r2SCAN predicts that Ga<sub>2</sub>Si<sub>2</sub>O<sub>7</sub> (C2/c) (temperature: 300, grain: 50) has a mean lattice thermal conductivity with one isotope of each element at 300 K by the Boltzmann equation in r2SCAN of 12.87 W/(m K), a share of the heat-carrying phonons' scattering that is by four-phonon collisions at 300 K by the Boltzmann equation in r2SCAN of 7.3 %, a free path beyond which half of the heat is carried at 300 K by the Boltzmann equation in r2SCAN of 113.0 nm and a share of the lattice thermal conductivity in r2SCAN at 300 K that is left in grains of 50 nm of 39 %.
r²SCAN+D4 gives ikunolite (Bi<sub>4</sub>S<sub>3</sub>) (R-3m) (remark: without scattering by electrons; metallic, and in good metals electrons carry most of the heat; the lattice part leaves out scattering by electrons, so may be too high) a mean lattice thermal conductivity with one isotope of each element at 300 K by the Boltzmann equation in r2SCAN of 1.48 W/(m K) and a lattice thermal conductivity in r2SCAN with dispersion forces at 300 K in the best direction of 2.0 W/(m K).
r²SCAN+rVV10 gives AgBi<sub>4</sub>Te<sub>7</sub> (P-3m1) (remark: without scattering by electrons; metallic, and in good metals electrons carry most of the heat; the lattice part leaves out scattering by electrons, so may be too high) a mean lattice thermal conductivity with one isotope of each element at 300 K by the Boltzmann equation in r2SCAN of 0.96 W/(m K) and a lattice thermal conductivity in its best direction at 300 K by the Boltzmann equation in r2SCAN of 1.25 W/(m K).
r²SCAN+D4 predicts that Bi<sub>8</sub>Te<sub>3</sub> (R-3m) (remark: without scattering by electrons; metallic, and in good metals electrons carry most of the heat; the lattice part leaves out scattering by electrons, so may be too high) has a mean lattice thermal conductivity with one isotope of each element at 300 K by the Boltzmann equation in r2SCAN of 1.49 W/(m K).